{"formula": "SiI2N(CH3)2 adspecies on the Si termination of NbSi2(10-12)", "xc": "optB88-vdW//rev-vdW-DF2", "remark": "the same calculation in rev-vdW-DF2 missed its lab check; some starts fell apart, so it may be short-lived", "formation energy (against CH4(g), NH3(g), SiH4(g), HI(g) and H2(g)) [eV]": -1.82}
{"formula": "amorphous Si28B6P4O75 (BPSG, 3 B : 2 P : 14 Si)", "case": "reaction P=O + NH3 → P(NH2)-OH of one molecule with one P=O bond, at one 1.45 Å bond picked as typical, with the attacked P bonded to O at 1.45, O at 1.57, O at 1.57 and O at 1.60 Å, and the double bond's O to 1 P", "xc": "r2SCAN+rVV10", "remark": "barely checked against measurements; the glass is a bond-switching model; probably about 0.2 eV too low, to judge by coupled cluster on molecules", "transition-state energy (relative to the free gas and the empty glass) [eV]": 1.43}
{"formula": "isolated Pt adatom on the bare GaN(10-10) surface", "xc": "transition-state theory on HSE06//r2SCAN+rVV10 with r2SCAN+rVV10's prefactor", "remark": "the same calculation in r2SCAN+rVV10 missed its lab check on barriers", "rate per path of hopping in the easiest direction (25 °C) [s⁻¹]": 0.00074, "rate per path of hopping in the easiest direction (100 °C) [s⁻¹]": 1.0, "rate per path of hopping in the easiest direction (250 °C) [s⁻¹]": 3800, "rate per path of hopping in the easiest direction (400 °C) [s⁻¹]": 360000}
{"formula": "Zr5Sn3B", "sg": "P63/mcm", "case": "r2SCAN structure", "xc": "LAK + Boltzmann transport with a constant mean free path", "remark": "the same calculation in r2SCAN missed its lab check; the mean Hall coefficient's sign depends on the scattering that is assumed; so anisotropic that a polycrystal's value can lie far from the mean", "ordinary weak-field Hall coefficient at 295 K (negative if electron-like) (field along a) [×10⁻¹⁰ m³/C]": -2.67, "ordinary weak-field Hall coefficient at 295 K (negative if electron-like) (field along c) [×10⁻¹⁰ m³/C]": -1.11, "ordinary weak-field Hall coefficient at 295 K (negative if electron-like) (averaged over directions) [×10⁻¹⁰ m³/C]": -2.15}